First-principles data

compound & space group & system & functional & remark & result & experiment \\
\hline
Al₄MnNi₂ & R3̄m, #166 & Cu_Ni, 1 in 8 & MACE-MPA-0 (machine-learned potential) & - & substitution energy 0.80 eV & - \\
(101̄0)-oriented Pd₂Y₃Zn surface & P3̄m1, #164 & 12.8 Å film & r2SCAN+rVV10 & - & surface energy 1.35 J/m² & - \\
Bi2MoO6 & P42/mnm & P substituting for Bi, 1 in 8 & r²SCAN & doubtful: the cell's symmetry or starting geometry may have kept it from a lower structure & mean distance from the doped site to its 6 nearest neighbours 2.340 Å & - \\
Rh₃Ti & P6₃/mmc, #194 & Ru_Rh, 1 in 18 & PBEsol & - & density of states within about 0.4 eV of the Fermi level 0.896 states/eV per atom & - \\
Ru2CoNi & R-3m & - & MACE-MPA-0 (machine-learned potential) & - & bulk modulus 243 GPa & - \\
(112̄0)-oriented Ba₃PoSe₂ surface & P3̄m1, #164 & 9.5 Å film & HISS+SOC & - & ionization potential 3.97 eV & - \\
Co₄Ni₅ & I4/mmm, #139 & - & LDA & doubtful: it includes the strain energy of another functional's geometry & formation energy 0.02 eV per atom & - \\
As₃Ga₆InP₄ & Cm, #8 & - & HISS & - & calculated widest gap near the Fermi level 2.035 eV; calculated gap between filled and empty levels 2.035 eV & - \\
Ta4Pt & I4/m & (100) surface, 10.6 Å film & HSE06 & - & work function 3.87 eV & - \\
Sc6CN2 & C2/m & (100) surface, 20.6 Å film & r²SCAN & - & density of states within about 0.2 eV of the Fermi level 0.636 states/eV per atom & - \\
Zr6TiVN2 & Cm & - & LDA & - & calculated band gap 0.00 eV & - \\
Ba2MgF6 & P-3m1 & (10-10) surface, 19.9 Å film & SevenNet-0 (machine-learned potential) & - & surface energy 0.59 J/m² & - \\
Ag₃Al₅ & P4̄m2, #115 & Zn_Ag (next to 4 Ag and 8 Al), 1 in 12 & r²SCAN & doubtful & density of states within about 0.4 eV of the Fermi level 0.350 states/eV per atom & - \\
(101̄0)-oriented Au₅CuSn₆ surface & P3̄1m, #162 & 6.4 Å film & HSE06 & - & calculated band gap 0.00 eV & - \\
Fe₃SiV₂ & P6₃/mmc, #194 & - & PBEsol & - & lattice constant a 4.629 Å; lattice constant c 7.433 Å & - \\
Se₃Ta & P2₁/m, #11 & Sr_Ta (site 1 of 2), 1 in 12 & r2SCAN+rVV10 & - & density of states within about 0.4 eV of the Fermi level 0.150 states/eV per atom & - \\
Ga₃V & I4/mmm, #139 & - & WC & - & calculated band gap 0.00 eV & - \\
tetragonal SiS2 & I-42d & Zn substituting for Si, 1 in 8 & r²SCAN & - & lattice constant a 5.413 Å; lattice constant c 9.079 Å; mean distance from the doped site to its 4 nearest neighbours 2.305 Å; change in volume per atom -0.860 % & - \\
(112̄0)-oriented AlBaF₆Li surface & P312, #149 & 5.1 Å film & HSE06 & - & electron affinity 1.34 eV & - \\
CoPd₃ & R3̄m, #166 & - & PBEsol+DMFT & - & largest lasting moment of a d shell in the paramagnet 1.841 μB; largest instantaneous moment of a d shell 2.038 μB; mass enhancement of the quasiparticles 3.302 & - \\
(110)-oriented MnTa surface & Pm3̄m, #221 & 12.8 Å film & HSE06 & - & calculated band gap 0.00 eV & - \\
MnAu2Ag & I-4m2 & (100) surface, 8.0 Å film & HSE06 & - & work function 4.36 eV & - \\
CoIrW₂ & P4/mmm, #123 & Fe_Co, 1 in 8 & r2SCAN+rVV10 & - & substitution energy 0.58 eV & - \\
Rh & - & slab cut parallel to the (0001) plane, about 13 Å thick, with Ni for the outermost Rh & PBEsol & - & mean distance to the nearest neighbour 2.576 Å; height between the outermost atoms 10.57 Å; distance from a replaced site to the nearest atom of the rest of the film 2.525 Å & - \\
CdMg₂O₆Zn₃ & Pm, #6 & neutral V_Zn (site 3 of 3), 24-atom cell, from the pure elements & PET-OMat-S (machine-learned potential) & - & formation energy 5.62 eV & - \\
(010)-oriented BeSe₂Zn surface & Pmc2₁, #26 & 6.6 Å film & HSE06+BSE & - & binding energy of the lowest direct exciton 0.711 eV; energy of the lowest bright exciton 2.802 eV & - \\
(100)-oriented Ni₂Si surface & P4/nmm, #129 & 8.5 Å film & HSE06 & doubtful: it includes the strain energy of another functional's geometry & surface energy 1.98 J/m² & - \\
CsNaTlBi & R3m & neutral Tl interstitial, 32-atom cell & PBEsol & doubtful & net spin moment of the cell 0.127 μB; largest spin moment on one atom 0.011 μB & - \\
(010)-oriented TeZn surface & Pmmn, #59 & 13.2 Å film & HSE06 & - & electron affinity 3.23 eV & TeZn (F-43m): electron affinity 3.5 eV (300 K) \\
(100)-oriented NiRb₂Sb₂ surface & Cmcm, #63 & 7.3 Å film & LDA & - & ionization potential 2.53 eV & - \\
LaMgRhSi₂ & F222, #22 & - & HSE03 & - & volume 18.7 Å³ per atom & - \\
(100)-oriented FeGa₂Y₈ surface & C2/m, #12 & 8.5 Å film & WC & - & work function 2.51 eV & - \\